monoclinic Ga₃Al₃P₄Sb₂ (space group Cm), neutral interstitial Ga, 36 atoms per supercell, pure elements as reference
functional: WC
remark: doubtful: it includes the strain energy of another functional's geometry
formation enthalpy: 2.44 eV